{"formula": "H-elimination step cyclo[C(CH2CH3)(SiH3)CHCHCHCH]* → cyclo[C(CH2CH3)(SiH2)CHCHCHCH]* + H* on a CoSi2(110) slab with Co/Si termination", "xc": "harmonic transition-state theory on rev-vdW-DF2", "remark": "this method missed its lab check on barriers; the barrier may be too low, as DFT didn't follow the whole path; it probably has a faster way to split", "log10 of the rate constant of the forward reaction in s⁻¹ at 200 °C": 1.2, "log10 of the rate constant of the forward reaction in s⁻¹ at 300 °C": 3.1, "log10 of the rate constant of the forward reaction in s⁻¹ at 400 °C": 4.4, "lg(k_rev/s⁻¹) at 300 °C, site-normalised, unit coverages": -1.3, "log10 γ at 300 °C, γ = reaction probability per gas-surface collision": -2.2}
{"formula": "amorphous InGaZnO4 with a low mass density of 5.24 g cm⁻³", "case": "O atom (neighbours Ga at 1.75 Å (which has 4 O), Zn at 1.90 Å (4 O), In at 2.16 Å (4 O); 3.3 Å from the defect) at an O vacancy with one H 2.5 Å away (charge -1; as H on metal; the missing O was bonded to 2 In and 2 Zn; the metals nearest to the vacant site are In at 1.7 Å, Zn at 1.8 Å, In at 2.1 Å, Zn at 2.3 Å and Ga at 3.4 Å)", "xc": "r²SCAN ΔSCF", "remark": "not checked against measurements; a learned potential made the glass; it may ionize in a larger cell; metals trap two of the electrons, and in HSE06 such forms are almost never as stable as charge +1; without the cell's charged background, about 0.2 eV higher per unit of positive charge", "O 1s binding energy relative to the average for oxygen in the defect-free film [eV]": -0.47}
{"formula": "monoclinic HfO2", "sg": "P21/c", "case": "Lu on Hf's site next to Nb on Hf's site, charge +1, spin 1/2, about C1 symmetry, nucleus: O with 1 Nb at 1.89 Å, 1 Hf at 2.21 Å and 1 Lu at 2.21 Å, 2.85 Å from the atom with the most spin", "xc": "hybrid DFT (HSE06)", "¹⁷O HFC principal value Aii (lowest in magnitude) [MHz]": -0.79, "principal component of A(¹⁷O) with the second-largest magnitude [MHz]": -1.12, "¹⁷O A-tensor eigenvalue of largest magnitude [MHz]": -13.5, "core-polarization contribution to the ¹⁷O isotropic hyperfine coupling constant [MHz]": 3.42}
{"formula": "clean (100) surface of NiO", "case": "etch step SF4(g) → F (on 1 Ni) + SF3 (on 2 Ni and 1 O), with the surface's Ni-O parted (SF4 breaking its S-F bond), lateral cell area of 1.38 nm²", "xc": "HSE06-D3(BJ)//r²SCAN+rVV10", "remark": "not checked against measurements; no Hubbard U; the path starts from an adduct; the saddle covers only a later part of the step; the saddle covers only part of the step", "Ea,rev [eV]": 0.23}
{"formula": "Cl monomer on W(100)", "xc": "RPBE", "remark": "the same calculation in r2SCAN+rVV10 missed its lab check on barriers; the search for paths was incomplete", "ΔE_hop, easy direction [eV]": 0.266, "hopping diffusion barrier along the second easiest direction [eV]": 0.266}
{"formula": "bare 4H-SiC(11-20)", "case": "C atom (in C2H6ClSi; bonded to 3 H and Si; one of 2 alike) of reacted SiMe3Cl (split into C2H6ClSi (on C and Si) and CH3 (on Si)), coverage 0.93 per nm²", "xc": "PBEsol ΔSCF on r²SCAN+rVV10 geometries", "remark": "its lab check passed, but had no case like this; other products may be lower", "C 1s BE (vs. E_vac of the adsorbate-free surface, one-point calibration to experiment) [eV]": 289.97, "C 1s core-level shift with respect to the substrate line [eV]": 1.87}
{"formula": "hydroxylated wurtzite ZnO(0001), with 5.6 bridging OH per nm²", "case": "surface O atom (bonded to H and Zn, and to Ga of the adsorbate; 0.6 Å above the adsorbate-free surface's top heavy atom) beside the adsorbed product of the step O-H* + GaCl3 → O-GaCl2* + HCl, coverage 0.92 per nm²", "xc": "r²SCAN on r²SCAN+rVV10 geometries", "remark": "the slab has an unscreened polarization field; the product may have lower forms", "Q_Bader of O (ground state) [e]": -1.29, "Q_Bader of O (final state, incl. core-hole charge) [e]": -0.81}
{"formula": "AlN(0001), with NH2 on three in four of the top Al atoms and NH3 on the rest, then modified (NH2 replaced by F: 1.0 per nm²)", "case": "recoil ejection of F from the surface, kick along the outward normal to the F atom, which has 1 F-Al bond to the surface and lies 0.80 Å below the highest atom, 1.00 nm² cell at 0 K, one trajectory after a recoil of 9.106 eV", "xc": "r²SCAN molecular dynamics", "force pulling the F atom back toward the surface at 47.51 fs [eV/Å]": 0.82, "force pulling the F atom back toward the surface at 54.99 fs [eV/Å]": 0.49}
{"formula": "CH3CH2I adsorbed on the (0001) surface of ruthenium precovered with 1.3 hfac per nm²", "case": "1.59 nm² cell, hfac: hexafluoroacetylacetonate", "xc": "rev-vdW-DF2", "remark": "this method missed its lab check on clean surfaces; the clean surface's cell may differ in width", "change in adsorbate binding energy from the clean surface (positive = weakened, negative = strengthened) [eV]": -0.30}
{"formula": "Si (silicon)", "case": "Te–O defect pair (Te_Si–O_i), charge +1, spin 1/2, about Cs symmetry, nucleus: Si with 4 Si at 2.35 to 2.36 Å, 5.78 Å from the atom with the most spin, mean of 2 alike", "xc": "hybrid DFT (HSE06)", "remark": "probably depends on the cell's size; the isotropic part lacks core polarization", "²⁹Si isotropic hf coupling (Axx + Ayy + Azz)/3 [MHz]": -22.8, "²⁹Si anisotropic hyperfine parameter b (with A∥ = a + 2b) [MHz]": -0.34}
{"formula": "Ta-doped Σ3 (111)[1-10] symmetric tilt grain boundary of fcc Ir", "case": "solute concentration at the boundary of 1 atom/0.77 nm²", "xc": "RPBE", "remark": "the same calculation in r2SCAN missed its lab check", "ΔE_seg for the most stable segregation site, bulk Ir substitutional reference (negative = attractive) [eV]": -0.10}
{"formula": "atomic N adsorbed on fluorinated anatase TiO2(001), with 4.7 terminal F per nm²", "case": "surface concentration 0.78E14 cm-2", "xc": "r²SCAN+rVV10", "remark": "the real surface's reconstruction is left out; a bond of the surface opens", "d_min(N_ads-Ti_surf) [Å]": 1.99, "d_min(N_ads-O_surf) [Å]": 1.30}
{"formula": "reaction Cu(acac)* → Cu(CH3C(O)CHC(CH2)O)* + H* on Al/Cu-terminated η2-CuAl(001) (axes b < c < a)", "case": "acac: acetylacetonate", "xc": "rev-vdW-DF2", "dTS(C-H), breaking bond [Å]": 1.62, "rigid-slab imaginary frequency at the first-order saddle point, given as a positive number [cm-1]": 756, "net charge on the adsorbate at the saddle point (Bader partitioning) [e]": -1.96, "ZPE(TS) − ZPE(reactant state) [eV]": -0.16}
{"formula": "Rh(CH2CHCH2) adsorbed on the Rh (100) facet", "xc": "rev-vdW-DF2", "shortest Rh_ads–Rh_surf distance [Å]": 2.48, "d_min(C–Rh), adsorbate C to surface Rh [Å]": 2.12, "r(Rh–C) within the adsorbate [Å]": 2.06, "r(C–H) within the adsorbate [Å]": 1.10, "longest C–C bond in the adsorbed species [Å]": 1.47}
{"formula": "reaction Co(Me-amd)2* → Co(CH3NC(CH3)NCH2)(Me-amd)* + H* on Co/Si-terminated CoSi(100) precovered with 10.2 H per nm²", "case": "1.56 nm² cell, Me-amd: N,N'-dimethylacetamidinate", "xc": "r²SCAN+rVV10//rev-vdW-DF2", "remark": "the same calculation in rev-vdW-DF2 missed its lab check on clean surfaces' barriers; the barrier may be far too high, as the path may not begin at the reactant's lowest pose; any barrier to entering the layer is left out; the slab's lower magnetic state isn't used; may be bound too weakly, as this method favours another spin", "energy of the activated complex relative to the reactant in the gas phase [eV]": -1.38}
{"formula": "reactant-side complex (gas-phase ligand exchange, ReCl5 + SiH2I2 → ReCl4I + SiH2ClI)", "case": "multiplicity = 3", "xc": "ωB97X-V", "r(Si–Cl) for the bond made in the reaction [Å]": 3.39, "Si-Cl Mayer bond order (bond formed by the reaction)": 0.05}